Simulation summary

## Ag2CuPt3 (P-3m1)
r²SCAN results
cell parameter a: 2.774 Å
lattice constant c: 13.71 Å
ρ: 15.72 g/cm3
mean NN distance: 2.697 Å

## Ba2BiBrCa2Te2 (I4/mmm)
r2SCAN+D4+SOC results
remark: doubtful: the cell and its end members may not have kept one structure
mixing energy relative to Ba4BiTe2Br and Ca4BiTe2Br in the I4/mmm structure: 67.77 meV atom⁻¹

## BaCa2Te3 (P-3m1)
PBEsol results
Debye temperature from elastic constants: 216.2 K

## La5LiS8 (I-4)
HSE06 results
V/N: 23.3 Å³ per atom

## AgCuS4SnZn (I-4)
HSE06 results
remark: doubtful: it includes the strain energy of another functional's geometry
ΔEf: -0.51 eV/atom

## VGe2 (I4/mmm)
PBEsol results
DOS within ~0.2 eV of EF: 0.425 states/eV per atom
avg. Fermi velocity vF: 4.850 10⁵ m/s

## Mo6Nb (R-3m)
HSE12s results
V/N: 15.6 Å³ per atom

## CsNaMgSe2 (I-4m2)
PBEsol results
electron effective mass m*: 0.22 mₑ